Simulation summary

compound, system, method, remark, core-level Ru 3d5/2 binding-energy shift (relative to the substrate's own line) [eV]
pristine RuAl(110), "surface Ru atom (bonded to 6 Al and 4 Ru, and to C and Ru of the adsorbate; 0.1 Å above the adsorbate-free surface's top heavy atom) beside reacted RuCp2 (split into C10H9Ru (on Al and Ru) and H (on Ru)), adsorbed at a surface density of 1.00 × 10¹⁴ per cm²", RPBE ΔSCF on r2SCAN+rVV10 geometries, "its lab check passed, but had no case like this; other products may be lower", 0.13